Simulation summary

With HSE06+D3, we obtain for InGeTe3 (R-3) a volume per atom of 29.5 Å³ per atom.
Calculations on orthorhombic Pt15OsSe16 (Fmm2, no. 42) with r²SCAN yield a volume per atom of 21.6 Å³ per atom.
With r²SCAN, we obtain for trigonal Fe4CoSi (P3m1, no. 156) a G-modulus of 79 GPa and a Young's modulus (Y) of 207 GPa.
With r²SCAN, we obtain for CaAl2Se4 (Cccm) a bulk modulus K of 38 GPa.
With BEEF-vdW, on RPBE's structures, we obtain for a (110)-oriented surface of tetragonal pentatungsten trisilicide (W5Si3) (I4/mcm, no. 140) a CO adsorption energy (BEEF-vdW) of -1.84 eV.
With r²SCAN, we obtain for hexagonal Ru2B3(10-10) surface (P63/mmc, no. 194) a r2SCAN energy change on adsorption of H2O without dissociation of -0.72 eV.
With r²SCAN, we obtain for cubic Tb4Ir7Ge6 (Im-3m, no. 229) a G-modulus of 104 GPa and a Young's modulus (Y) of 260 GPa.
Calculations on Ni2CuSi4 (R-3m) with r²SCAN yield a net spin moment of 0.00 μ_B/atom.